With r²SCAN, we obtain for SrLa2O4 (space group I-42d) (remark: without LO-TO splitting) a highest phonon wavenumber at q = 0 (without LO–TO splitting) of 480 1/cm. Calculations on SbNOF6 (space group I213) with r²SCAN+rVV10 yield a modulus of rigidity (G) of 12 GPa and a Young's modulus E of 32 GPa. Calculations on Ti2Ta2O9 (space group Pmmn) with r²SCAN yield a D_calc of 5.40 g cm⁻³, an energy relative to the most stable decomposition products of 36 meV per atom and a cohesive energy of 7.07 eV/atom. In experiments on Sr2CuO3 (Immm), the ordered moment is 0.06 μB (for Cu). Calculations on Sr2CuO3 (space group Immm) with r²SCAN+U yield a maximum magnetic moment on an individual atom of 0.53 Bohr magnetons, a magnetic polarization J of 0.00 T and an energy of the lowest non-ferromagnetic order relative to the ferromagnetic state of -172 meV per magnetic atom. Calculations on FeGaF5 (space group C2/m) with r²SCAN+U yield a D_calc of 4.18 g cm⁻³ and an energy relative to the most stable decomposition products of 27 meV per atom. With r²SCAN, from the Fermi surface, we obtain for CaCu4Si3 (space group P4/mmm) a mean plasma energy ħω_p of 5.98 eV. Calculations on Cu2InO4 (10-11) (space group R-3m) with r²SCAN yield a surface energy γ of 0.7 J m-2. Calculations on CaThSe2 (space group R-3m) with r²SCAN yield a volume per atom of 26 Å³ per atom. With HSE, we obtain for MgZn2As2 (space group P-3m1) a highest Γ-point phonon frequency without LO–TO splitting (HSE06) of 240 1/cm, an IR intensity of the strongest mode (HSE06) of 971 km/mol per formula unit, a HSE06 total integrated infrared absorption intensity per unit volume of 26.17 km/mol per Å³, a HSE06 intensity of the strongest IR band as a share of the total IR intensity of 39 % and a position of the strongest IR peak (HSE06) of 180 1/cm. Calculations on W6RuPt (space group Pm-3) with r²SCAN yield a formation enthalpy of 0.1 eV/atom. With HSE, we obtain for MnPt3O8 (space group P2/m) a maximum magnetic moment on an individual atom of 2.63 Bohr magnetons, a magnetic polarization J of 0.12 T and an energy of the lowest non-ferromagnetic order relative to the ferromagnetic state of -9 meV per magnetic atom. With r²SCAN, from the optical spectrum, we obtain for Y5Sn2Te5 (space group I4/mmm) a Drude plasma frequency of 4.17 eV. Calculations on Zn2GeSiSb4 (114) (space group I-4) with r²SCAN yield a surface energy γ of 0.6 J m-2. Experimentally, In2Se3 (α) has a thermal conductivity of 1.05 W/(m K) (300 K). Calculations on γ-In2Se3 (temperature: 300) with Boltzmann equation in r²SCAN+rVV10 yield an average κ_lat (r2SCAN+vdW, 300 K) of 1.25 W m⁻¹ K⁻¹, a smallest principal value of the lattice thermal conductivity tensor at 300 K from the Boltzmann transport equation with r²SCAN of 1.21 W m⁻¹ K⁻¹, a max/min LTC anisotropy at 300 K (DFT-r2SCAN + BTE) of 1.04, a r2SCAN BTE mode-averaged phonon linewidth normalized by frequency at 300 K of 2.90 % and a fraction of the phonon thermal conductivity carried by interband tunneling at 300 K (r2SCAN BTE) of 12.00 %. With r²SCAN+rVV10, we obtain for B3N3H2 (space group Pmmn) a D_calc of 1.76 g cm⁻³, an energy relative to the most stable decomposition products of 75 meV per atom and a cohesive energy of 5.73 eV/atom. With r²SCAN, we obtain for LuHfN2 (space group P4/nmm) (no spin) a formation enthalpy of -2.0 eV/atom. Calculations on Cs5V2Se6 (space group P1) with r²SCAN yield a volume per atom of 42 Å³ per atom. With HSE06+D3, we obtain for SrCdSeS (space group R3m) a calculated energy band gap of 2.9 eV. Calculations on LaGdCuO4 (space group Pbcm) with r²SCAN+U yield an incompressibility of 139 GPa. Calculations on PbSnGeTe3 (space group Cm) (temperature: 600, bands: hse06, carriers: holes, doping: 19) with strained cells' stresses (r²SCAN+rVV10) yield a longitudinal modulus used as AMSET input of 57 GPa. With r²SCAN, we obtain for Y3InN (space group Pm-3m) a 300 K resistivity of 8-nm-wide square nanowires from r2SCAN, corrected for spin-orbit interaction where applicable of 53.5 micro-ohm cm, a r2SCAN Drude scattering time τ of electrons at 300 K, including any SOC correction of 20.0 fs, a resistivity due to phonon scattering at 77 K, calculated with Ziman's formula of 3.19 micro-ohm cm, an unscreened plasma frequency (r2SCAN, spin-orbit corrected where applicable) of 3.14 eV, a r2SCAN phonon-limited temperature coefficient of resistivity α at 300 K with any correction for spin-orbit coupling of 0.388 % per K and a ρ_max/ρ_min over directions (r2SCAN, SOC-corrected where applicable) of 1.00. With HSE, we obtain for Al2Si7C7N2 (space group P3m1) a minimum direct CB1–CB2 splitting near the CBM (HSE06, up to 5 eV) of 0.87 eV. Calculations on ScFeCo4ZnGa (space group I41md) with GGA-PBEsol yield a maximum magnetic moment on an individual atom of 2.55 Bohr magnetons, a magnetic polarization J of 0.53 T, an abs(P(E_F)) of 26 % and an energy of the lowest non-ferromagnetic order relative to the ferromagnetic state of 19 meV per magnetic atom. With r²SCAN, we obtain for ScBC (space group P63/mmc) a volume per atom of 9 Å³ per atom. With r²SCAN+U, we obtain for Na3Li2Cu3Ti4O12 (space group C2/m) a volume per atom of 11 Å³ per atom. With r²SCAN+rVV10, we obtain for Tb3HfS6 (space group P21/m) a modulus of rigidity (G) of 56 GPa and a Young's modulus E of 142 GPa. With HSE, we obtain for Li2Ca4SbAsO2 (space group P4/mmm) a calculated E_g^dir of 1.10 eV. With r²SCAN, we obtain for KNaPbCd3O6 (space group P3112) a formation enthalpy of -1.3 eV/atom. Calculations on Sn2SbSe (space group R-3m) with r²SCAN yield an incompressibility of 55 GPa. Calculations on Cu3Zn2Ga (space group P4/mmm) with GGA-PBEsol yield an incompressibility of 132 GPa. Calculations on Sc5Ta2B13 (space group Cmcm) with r²SCAN yield a net spin moment of 0.0 μ_B/atom. Calculations on OsPtP4 (space group P21) (element: Pt) with harmonic phonons in HSE06 (as a correction to r²SCAN's) yield a lowest ω_opt(Γ) from HSE06 (< 0 if imaginary) of 127 1/cm, a maximum HSE06 phonon frequency at Γ (no NAC) of 538 1/cm, a minimum phonon frequency over cell-doubling q-points from HSE06 (negative values denote imaginary frequencies) of 85 1/cm, a HSE06 most negative phonon frequency (0 if no imaginary modes) of 0 1/cm, a highest HSE06 phonon frequency of 538 1/cm and an average phonon frequency (HSE06) of 308 1/cm.